At the HSE level, Ca4Fe4P4CN3 in I4mm shows a computed band gap of 0.0 eV.